Computed values

antipolar Pbca ZrO₂ (100) slab in vacuum (6 cation layers), O exchanged for NH on both surfaces at 1 per 27 Å² each, indexed to lattice parameters 10.1, 5.3 and 5.1 Å | one-shot HSE06 on r2SCAN+rVV10 orbitals and geometries (remark: not checked against measurements) | surface energy σ (mean of both faces, relative to the crystal and free NH3 and H2O at 0 K): 2.47 J m⁻² | energy measured from bulk monoclinic (P21/c) and reservoirs of free NH₃ and H₂O at 0 K: 742.5 meV per cation | parent bulk phase energy with the monoclinic (P21/c) bulk set to zero: 54.5 meV per cation | surface functionalization energy per O replaced by NH (from the bare film, reactant NH₃, byproduct H₂O, negative if downhill): 1.196 eV
substrate-free (-201) film of beta-Ga₂O₃ (C2/m) made up of 6 cationic layers, 2×1 slab supercell, top and bottom each binding 2 NH₃ per 45 Å² cell, (hkl) in the 12.2 × 3.0 × 5.8 Å setting | r2SCAN on r2SCAN+rVV10 geometries (remark: not checked against measurements) | surface energy σ (mean of both faces, relative to the crystal and free NH3 at 0 K): 0.23 J m⁻² | energy relative to the bulk β (C2/m) phase and free NH3 at 0 K: 52.6 meV per cation | reaction energy per NH₃ taken up by the bare film (negative if exothermic): -1.196 eV